Computed values

| crystal | space group | system | theory | remark | work function [eV] | experiment |
|---|---|---|---|---|---|---|
| CHfNTa(11$\bar{2}$0) slab | R3m | t$_{film}$ = 9.5 Å | PBEsol | - | 3.52 | - |
| FeNi | - | (110) thin film, film thickness ~9 Å, {100}-oriented with respect to the parent cubic axes | PBE | - | 4.62 | - |
| PtS$_2$ | - | $\mathrm{Al_{Pt}}$ in a sheet, Al doping level: 14.3% | PBEsol | - | 6.39 | - |
| TiSi | Cmmm | (100) surface, 10.9 Å film | PBE | - | 3.89 | - |
| Au | - | (111) thin film, t ≈ 12 Å, outermost Au atoms replaced with Ni | PBEsol | - | 4.90 | - |
| ordered NiGe$_{0.5}$Si$_{0.5}$(001) slab | P2$_1$/m | t$_{film}$ = 11.3 Å | PBEsol | - | 4.50 | - |
| Si$_4$TaTi(010) slab | Amm2 | t$_{film}$ = 7.1 Å | PBEsol | - | 4.70 | - |
| C54 Ge$_2$Ti(001) slab | - | t$_{film}$ = 8.8 Å | LDA | - | 4.19 | - |
| GaSb | - | (110) thin film, t ≈ 13 Å, outermost Sb atoms replaced with N | PBE | - | 4.75 | - |
| marcasite-type As$_2$Ru(100) slab | - | t$_{film}$ = 10.9 Å | PBEsol | - | 4.80 | - |
| NiPdSi$_2$(010) slab | Pmn2$_1$ | t$_{film}$ = 5.4 Å | r²SCAN | - | 5.01 | - |
| GeSiTi | - | (001) thin film, slab thickness of about 9 Å, surface indexed in the ordered cell | BLYP | - | 3.51 | - |
| CGe$_2$Pb$_2$Sn(100) slab | I$\bar{4}$m2 | t$_{film}$ = 8.3 Å | PBEsol | - | 4.41 | - |
| AgAuSSe | R3m | (11-20) surface, 8.0 Å film | PW91 | - | 5.74 | - |
| BaCr2As2 | I4/mmm | (101) surface, 7.6 Å film | r²SCAN | not the ground state; doubtful | 3.58 | - |
| 2H-Br$_2$La | - | two-dimensional structure, 1 ML | LDA | - | 4.30 | - |
| Co$_3$Mn(111) slab | Pm$\bar{3}$m | t$_{film}$ = 7.9 Å | RPBE | doubtful | 5.03 | - |
| ordered Zr$_{0.5}$Ti$_{0.5}$Si(010) slab | Pmc2$_1$ | t$_{film}$ = 10.3 Å | PBE | - | 3.74 | - |
| GeNiPtSi(010) slab | P2$_1$/m | t$_{film}$ = 7.1 Å | PBEsol | - | 4.81 | - |
| ordered PtGe$_{0.5}$Si$_{0.5}$(010) slab | P2$_1$/m | t$_{film}$ = 5.5 Å | r²SCAN | - | 4.81 | - |
| fluorite-type Al$_2$Cu(110) slab | - | t$_{film}$ = 6.1 Å | PBEsol | - | 4.55 | - |
| LaNiC2 | Amm2 | (010) surface, 6.9 Å film | vdW-DF-cx | - | 3.21 | - |
| Zn(001) slab | Fm$\bar{3}$m | t$_{film}$ = 7.7 Å | PBE | doubtful: the k-mesh, or the interpolation on it, may be too coarse | 4.33 | Zn (hcp, P63/mmc): work function 4.33 eV (photoelectric) |
| BCoFe(110) slab | Fmmm | t$_{film}$ = 7.1 Å | r²SCAN | - | 4.26 | - |
| RhGe | Pnma | (001) surface, 9.7 Å film | PBE | - | 4.48 | - |
| Co(111) slab | Fm$\bar{3}$m | t$_{film}$ = 8.0 Å | PBEsol | - | 5.11 | Co (fcc, Fm-3m): work function 5 eV |
| Ge$_2$NiPd(100) slab | Pmn2$_1$ | t$_{film}$ = 7.0 Å | LDA | - | 4.80 | - |
| CHf$_4$N$_2$(100) slab | I4/mmm | t$_{film}$ = 8.9 Å | LDA | - | 3.23 | - |
| rock-salt CV(001) slab | - | t$_{film}$ = 10.4 Å | PBE | - | 4.27 | CV (Fm-3m): work function 3.85 eV (298 K) |
| L10 InMg(110) slab | - | t$_{film}$ = 9.1 Å | LDA | - | 4.19 | - |
| (11-20) HT-lithium cobalt oxide surface | - | thickness t = 7.1 Å | PBE | - | 4.37 | LiCoO2 (R-3m): work function 4.36 eV (p-type) |
| TiSSe | P3m1 | sheet, 2 layers | LDA | doubtful | 5.69 | - |